Calculations on Ga4Mg2Ca3 (C2/m) with r2SCAN meta-GGA yield an elastic stiffness C44 of 37.3 GPa, an elastic stiffness C55 of 26.4 GPa, an elastic stiffness C66 of 43.4 GPa, an elastic stiffness C15 of -7.9 GPa, an elastic stiffness C25 of 2.2 GPa and an elastic stiffness C35 of -9.9 GPa.

Calculations on V5Te8 (C2/m) with r2SCAN+rVV10 yield a ρ × λ (worst axis) of 118 ×10⁻¹⁶ Ω m² and a spin polarization of the current of -33 %.

Calculations on Zn2CuGeSe4 (I-42m) with r2SCAN meta-GGA yield an ω_p of 2.03 eV, a Fermi velocity v_F (rms) of 2.75 ×10⁵ m/s, a ρ·λ of 36.3 ×10⁻¹⁶ Ω m², a minimum unscreened plasma frequency of 1.08 eV, a max. plasma freq. of 2.36 eV and a product of bulk resistivity and mean free path (ρ_0λ) along the optimal axis of 27.3 ×10⁻¹⁶ Ω m².

Calculations on KFrTe4 (P4/mmm) with r2SCAN+rVV10 yield an ε_2^inter(3 eV) of 0.16 and an ε_2^inter(5 eV) of 2.5.

Calculations on AlAu4Ti3 (I4/mmm) with r2SCAN meta-GGA yield a reflectivity for light of wavelength 450 nm of 43 %, a reflectivity for light of wavelength 550 nm of 48 %, a reflectivity for light of wavelength 633 nm of 53 % and a reflectivity for light of wavelength 650 nm of 54 %.

With r2SCAN meta-GGA, we obtain for Pt2PdFe (R3m) a magnetic moment per atom of 1.0 μB/atom.

Calculations on IrPSe (P21/c) with r2SCAN meta-GGA yield a m_h* at 10° from [10−1] of 0.24 m0, a m_h* at 10° from [101] of 0.45 m0 and an effective hole mass parallel to b of 0.94 m0.

Calculations on natrochalcite-type Mo2Co2NaO10H3 with r2SCAN+U yield a molecular-field ordering temperature of 13 K, a Weiss temperature of -12 K, a magnon bandwidth of 2.6 meV and a highest magnon speed of 1.5 km/s.

Calculations on PdRb2I4 (P4/mmm) with r2SCAN+rVV10 yield an electron effective mass in the ab plane of 0.46 m0 and an electron m* (∥ c) of 5.6 m0.

With r2SCAN meta-GGA, we obtain for La2C2O (C2/c) (remark: metallic, and in good metals electrons carry most of the heat) a Pugh ratio (K/G) of 2.70, a longitudinal wave velocity of 4.48 km/s, a sound velocity v_T (shear mode) of 2.23 km/s, an average sound velocity of 2.50 km/s, a θ_D of 279 K and a κ_L,min of 0.70 W m⁻¹ K⁻¹.

With r2SCAN+U, we obtain for RhTiF6 (P-1) a d_NN(Ti–F) of 1.84 Å and a d_NN(Rh–F) of 2.03 Å.

With r2SCAN meta-GGA, we obtain for CeIr2B2 (Fddd) a mean Bader effective charge Q_B of Ce of 1.64 e, a mean Bader effective charge Q_B of Ir of -0.87 e and a mean Bader effective charge Q_B of B of 0.05 e.

With r2SCAN meta-GGA, we obtain for BeNaB3O6 (Pna2_1) an average atomic basin volume of sodium from Bader analysis of 9.7 Å3, an average atomic basin volume of beryllium from Bader analysis of 1.4 Å3, an average atomic basin volume of boron from Bader analysis of 1.6 Å3 and an average atomic basin volume of oxygen from Bader analysis of 16.8 Å3.

Calculations on arsenic triiodide (R-3) with r2SCAN+rVV10 yield an energy above the convex hull of 0.0 meV/atom, an atomization energy per atom of 2.05 eV/atom, a density of 5.01 g cm⁻³ and a formation energy with SOC of -0.191 eV/atom. Experiment gives it a cohesive energy of 1.76 eV per atom (heats of formation), a density of 4.69 g/cm³ (298 K) and a formation enthalpy of -57 kJ/mol, or -0.148 eV/atom (298 K).

Calculations on SnGa6Ag12 (R-3) with r2SCAN meta-GGA yield a mean Bader effective charge Q_B of Ag of -0.11 e, a mean Bader effective charge Q_B of Ga of 0.18 e and a mean Bader effective charge Q_B of Sn of 0.26 e.

With r2SCAN meta-GGA, we obtain for Ti4As3 (I-43d) a reflectivity for light of wavelength 450 nm of 42 %, a reflectivity for light of wavelength 550 nm of 42 %, a reflectivity for light of wavelength 633 nm of 52 % and a reflectivity for light of wavelength 650 nm of 54 %.

Calculations on Ti4C2P (Cmcm) with r2SCAN meta-GGA yield an EFG V_zz (C) of -0.69 ×10²¹ V/m², a carbon electric field gradient (EFG) asymmetry parameter of 0.47, an EFG V_zz (P) of -2.65 ×10²¹ V/m² and a phosphorus electric field gradient (EFG) asymmetry parameter of 0.91.

Calculations on NbCoSr4O8 (Cmmm) with r2SCAN+U shifted to the HSE06 gap yield a refractive index along the a axis at 589 nm of 2.11, a n (E ∥ b, λ = 589 nm) of 2.12 and a refractive index n_c at 589 nm of 2.11.

Calculations on Zn4Cu8Ba (I4/mmm) with r2SCAN meta-GGA yield an EFG V_zz (Ba) of 5.84 ×10²¹ V/m², a barium electric field gradient (EFG) asymmetry parameter of 0.00, a Ba NQCC (absolute value) of 33.4 MHz, a highest-frequency Ba NQR line of 16.7 MHz, an EFG V_zz (Zn) of 3.92 ×10²¹ V/m² and a zinc electric field gradient (EFG) asymmetry parameter of 0.49.

With r2SCAN meta-GGA, we obtain for Au3Mg5Ba (Cmcm) an average atomic basin volume of barium from Bader analysis of 30.3 Å3, an average atomic basin volume of magnesium from Bader analysis of 8.0 Å3 and an average atomic basin volume of gold from Bader analysis of 47.7 Å3.

With r2SCAN meta-GGA, we obtain for YGeSe (I4/mmm) an ε_2^inter(0.5 eV) of 5.6, an ε_2^inter(0.75 eV) of 8.9, an ε_2^inter(1 eV) of 9.9, an ε_2^inter(1.25 eV) of 17, an ε_2^inter(1.5 eV) of 11 and an ε_2^inter(2 eV) of 4.7.

Calculations on MnTlCsBr4 (P2_1/m) with r2SCAN+U+rVV10 yield an effective hole mass parallel to b of 0.55 m0 and a hole effective mass along the a axis of 8.9 m0.

Calculations on Y4CaSe5 (R-3m) with r2SCAN meta-GGA yield a 400–700 nm absorption cross section per volume of a sphere in water in the small-particle limit of 43 μm²/μm³ and a 700–1350 nm absorption cross section per volume of a sphere in water in the small-particle limit of 7.9 μm²/μm³.

With r2SCAN+rVV10, we obtain for C16H13ClN2O3 (Cc) an energy separation between the two highest valence bands of 0.00 eV.

Calculations on Zr3O2 (R-3c) with r2SCAN meta-GGA (remark: metallic, and in good metals electrons carry most of the heat) yield a Pugh ratio (K/G) of 1.73, a longitudinal wave velocity of 6.88 km/s, a sound velocity v_T (shear mode) of 3.93 km/s, an average sound velocity of 4.37 km/s, a θ_D of 535 K and a κ_L,min of 1.4 W m⁻¹ K⁻¹.

With r2SCAN meta-GGA, we obtain for CuPd4Mg3 (R-3m) (remark: elastically unstable) an elastic stiffness C11 of 177 GPa, an elastic stiffness C12 of 104 GPa, an elastic stiffness C13 of 72.0 GPa, an elastic stiffness C33 of 210 GPa, an elastic stiffness C44 of 11.6 GPa and an elastic stiffness C14 of -42.3 GPa.

Calculations on CuNi6B2 (Immm) with r2SCAN meta-GGA yield a lightness (L*) of 83, a CIELAB a* of 1, a CIE b* of 3 and a metric chroma C*_ab of 3.

Calculations on PuLiNaCl6 (P-31c) with r2SCAN+U yield a saturation magnetisation μ_0M_s of 0.20 T.

With r2SCAN meta-GGA, we obtain for Ir4RhNi (P4/mmm) a B_0 of 332 GPa.

Calculations on Al5AuTe8 (P-42m) with r2SCAN+rVV10 shifted to the HSE06 gap yield a long-wavelength refractive index of 2.84, an ε_∞ of 8.08, a real part of the complex refractive index at 589 nm of 3.23, a long-wavelength Δn of 0.059, a birefringence Δn at 589 nm of 0.133 and a direct optical absorption onset E_onset at 1 μm⁻¹ of 1.81 eV.

With r2SCAN+rVV10, we obtain for HgH2F5 (P1) a d_NN(H–F) of 1.01 Å and a d_NN(Hg–F) of 2.00 Å.

Calculations on PrZn2 (Imma) with r2SCAN meta-GGA yield a reflectivity for light of wavelength 450 nm of 48 %, a reflectivity for light of wavelength 550 nm of 53 %, a reflectivity for light of wavelength 633 nm of 58 % and a reflectivity for light of wavelength 650 nm of 58 %.